formula & space group & case & theory & remark & substitutional energy [eV] \\
\hline
Ge$_{9}$Si$_{5}$ & Imm2, orthorhombic & P-on-Ge substitution (site 1 of 9), 1 in every 18 substituted & SevenNet-l3i5 (machine-learned potential) & - & 0.18 \\
BaNi2Ge & P63/mmc & As substituting for Ge, 1 in 8 & DFT-r2SCAN & - & -0.49 \\
CaZrTeO$_{6}$ & P312, trigonal & H-on-O substitution, 1 in every 18 substituted & DFT-r2SCAN & - & 4.37 \\
V$_{7}$Rh & Im$\bar{3}$m, cubic & Cu-on-Rh substitution, 1 in every 4 substituted & DFT-r2SCAN & - & 2.01 \\
GeSi11 & C222 & Bi substituting for Ge, 1 in 4 & r²SCAN+rVV10 & doubtful: it includes the strain energy of another functional's geometry & 1.66 \\
Au$_{4}$Si & C222$_{1}$, orthorhombic & Sn-on-Si substitution, 1 in every 6 substituted & MACE-MPA-0 (machine-learned potential) & doubtful & 0.39 \\
NbCoB$_{2}$ & Pnma, orthorhombic & Zn-on-Co substitution, 1 in every 8 substituted & SevenNet-l3i5 (machine-learned potential) & - & 1.38 \\
V$_{2}$Se & P4/nmm, tetragonal & I-on-Se substitution, 1 in every 8 substituted & r²SCAN+rVV10 & - & 1.55 \\
Sr$_{4}$Fe$_{4}$O$_{11}$ & Cmmm, orthorhombic & Se-on-O substitution (site 2 of 3), 1 in every 22 substituted & mBEEF & not the ground state; doubtful: it includes the strain energy of another functional's geometry & 4.87 \\
TaVAl$_{6}$ & P4/mmm, tetragonal & Hf-on-Ta substitution, 1 in every 4 substituted & PET-OMAD-S (machine-learned potential) & - & -0.20 \\
SrLaRu$_{2}$Ge$_{2}$ & P4mm, tetragonal & Zn-on-Ge substitution (site 1 of 2), 1 in every 8 substituted & PET-OMat-S (machine-learned potential) & - & 1.43 \\
Nb$_{3}$V$_{8}$Al & P3m1, trigonal & Ta-on-vanadium substitution (site 2 of 4), 1 in every 24 substituted & r²SCAN+SOC & doubtful: it includes the strain energy of another functional's geometry & 0.36 \\